DFT results

Q: What does optB88-vdW give for Mg₂CrFeAl₂O₈ (Imm2) (remark: not the ground state; doubtful: it includes the strain energy of another functional's geometry)?
A: The energy of mixing from MgFeAlO4 and MgCrAlO4 in the Imma structure is -1.026 meV/atom.